monoclinic Cs3YP2O8 (space group P21, No. 4), vanadium dopant on an yttrium site, lattice site 2a (0.16 0.15 0.66), growth environment most favourable for its incorporation | r2SCAN with HSE06 band edges | energy of formation for net charge +2 with the electron chemical potential at the VBM: -4.13 eV | energy of formation for net charge +1 with the electron chemical potential at the VBM: -2.62 eV | energy of formation for net charge 0 with the electron chemical potential at the VBM: 0.00 eV | energy of formation for net charge -1 with the electron chemical potential at the VBM: 4.25 eV | energy of formation for net charge -2 with the electron chemical potential at the VBM: 10.84 eV